{"formula": "clean α-Al2O3(0001)", "case": "surface O atom (bonded to 3 Al, and to Si of the adsorbate; level with the adsorbate-free surface's top heavy atom) beside intact adsorbed SiH2, θ = 0.73 nm⁻²", "xc": "r2SCAN+rVV10", "remark": "at best metastable, as a reacted form is lower", "minimum bond distance r_min(O–Al) [Å]": 1.87, "max. O-Al bond distance [Å]": 2.03, "surface–adsorbate O–Si bond length [Å]": 1.81}